Simulation summary

r2SCAN+rVV10 run on Nd2O2S(0001) [P-3m1]/Ca4As2O(101) [I4/mmm] interface finished: interfacial work of separation = 0.91 J/m2, shortest film–substrate distance = 2.16 angstrom, interface dipole = 0.43 eV
r2SCAN+rVV10 run on CoAl(110) on a B-terminated ScB2(11−21) (aluminium diboride structure) substrate finished: interfacial work of separation = 4.22 J/m2, Wad (capped at 2γ_metal) = 4.22 J/m2, contact angle = 55 °, interfacial spacing d = 1.47 angstrom
r2SCAN+rVV10 run on Fm-3m Rh(100) on Pnma SrZrO3(010) (remark: this method failed a lab check: work of separation) finished: interfacial work of separation = 1.80 J/m2
r2SCAN+rVV10 run on PrMg(100) [Pm-3m]/VB(001) [Cmcm] interface finished: interfacial work of separation = 2.98 J/m2, shortest film–substrate distance = 2.51 angstrom, Φ(film) − Φ(substrate) = -1.48 eV
r2SCAN+rVV10 run on LaYO3(100) [Pnma]/RbMnF3(110) [Pm-3m] interface finished: interfacial work of separation = 1.86 J/m2, shortest film–substrate distance = 2.03 angstrom, interface dipole = -0.68 eV
r2SCAN+rVV10 run on AlInP2(100) [P-4m2] [zincblende (110)]/CuInS2(110) [I-42d] interface finished: interfacial work of separation = 1.79 J/m2, shortest cross-interface distance d_min = 2.24 angstrom, interface dipole = 0.11 eV
r2SCAN+rVV10 run on Ga2AsP(112) [P-4m2] [zincblende (110)]/ZnSnP2(110) [I-42d] interface, coincidence cell 3 finished: interfacial work of separation = 1.88 J/m2, shortest cross-interface distance d_min = 2.34 angstrom, interface dipole = -0.01 eV
r2SCAN+rVV10 run on LaRh(111) [Cmcm]/GeTe(11-20) [R3m] interface (remark: this method failed a lab check: work of separation) finished: interfacial work of separation = 2.19 J/m2
r2SCAN+rVV10 run on Gd2O3(110) [Ia-3]/SnTe(110) [Fm-3m] interface finished: interfacial work of separation = 0.84 J/m2, shortest film–substrate distance = 2.09 angstrom, interface dipole = -1.99 eV
r2SCAN+rVV10 run on Ag3Sn(100) [Pmmn]/Fe(110) [Im-3m] interface finished: interfacial work of separation = 2.81 J/m2, shortest film–substrate distance = 2.57 angstrom, Φ(film) − Φ(substrate) = -0.50 eV
r2SCAN+rVV10 run on InGaN2(010) [Pmc21] [wurtzite (10-10)]/Ag2GeS3(010) [Cmc21] interface finished: interfacial work of separation = 1.24 J/m2, shortest film–substrate distance = 1.85 angstrom, interface dipole = -0.35 eV
r2SCAN+rVV10 run on PdGa(111) [P213]/InN(10-10) [P63mc] interface (remark: this method failed a lab check: work of separation) finished: interfacial work of separation = 2.43 J/m2